When initially bare tetragonal SrTiO3(001), SrO-ended, after adsorbing 7.4 HF per nm² (1.21 nm² cell) is calculated with r2SCAN+rVV10 (remark: a rebuilt layer, which a real surface needn't reach; from a provisional projection), the mean ICOHP of the intact back bonds to O before the modification (surface Sr bonded to 2 F of the added atoms) is -0.63 eV and the mean ICOHP of the intact back bonds to O after the modification (surface Sr bonded to 2 F of the added atoms) is -0.54 eV.

We ran r2SCAN+rVV10 on a structurally rearranged, initially clean (001) face of monoclinic ZrO$_{2}$ that has adsorbed 0.9 HF molecules per square nanometer (surface unit cell of 1.07 nm²) (remark: from a provisional projection) and found that its mean ICOHP of the intact back bonds to O before the modification (surface Zr bonded to 1 F of the added atoms) is -4.78 eV and its mean ICOHP of the intact back bonds to O after the modification (surface Zr bonded to 1 F of the added atoms) is -4.34 eV.